r2SCAN+rVV10 run on BaMg2P2 in P-3m1, Vac_Mg^{0}, under magnesium-rich conditions finished: E_form = 4.30 eV
DFT (r2SCAN) run on Cs2CaF4 in I4/mmm, Vac_Cs^{0}, under cesium-rich conditions finished: E_form = 6.63 eV
DFT (r2SCAN) run on Na2ZrSe3 in C2/m, Vac_Zr^{0}, under zirconium-rich conditions finished: E_form = 7.05 eV
DFT (r2SCAN) run on double perovskite strontium copper tellurate, Vac_Sr^{0}, under strontium-rich conditions finished: E_form = 8.54 eV